lone Pt adatom at a square-microfaceted A step on Ti(0001) by PBEsol -> distance to the nearest Ti atom (at the step's foot) 2.49 Å, magnitude of its Hirshfeld spin moment (at the step's foot) 0.00 μB